Simulation summary

Crystal  Symmetry  Theory  Formation energy from the elements [eV per atom]
triclinic MgUHf22O24N16  P1, #1  r²SCANh  -2.9
triclinic Cs24Sn7As2Te23  P1, #1  HSEsol  -0.9
orthorhombic Tl2Ag7Zn16Al7Te32  Cmm2, #35  HSEsol  -0.5
HeY2Si2O7  C2  r2SCAN  -3.2